Calculated properties

At the DFT-HSE06 level, SrZnCl4 (space group I41/a) shows a lattice constant a of 6.538 Å, a lattice constant c of 14.51 Å, a density of 3.157 g/cm³, a mean distance to the nearest neighbour of 2.414 Å and a shortest distance between two atoms of 2.299 Å.

According to DFT-r2SCAN, Ca3PdGa3Ge2 (space group P-62m) has a lattice constant a of 6.960 Å, a lattice constant c of 4.350 Å, a density of 5.287 g/cm³, a mean distance to the nearest neighbour of 2.794 Å and a shortest distance between two atoms of 2.719 Å.